DFT results

TiIBr (Pmn21, No. 31)
functional: r2SCAN+U+rVV10 shifted to the HSE06 gap
calculated absorption onset relative to the band gap: 0.20 eV
photon energy hν at the 10 per micron onset of direct absorption: 3.73 eV
absorption coefficient at 589 nm from direct transitions: 0.00 per μm
maximum theoretical PV efficiency for a 0.5-micrometer-thick absorber (direct absorption only): 5.9 %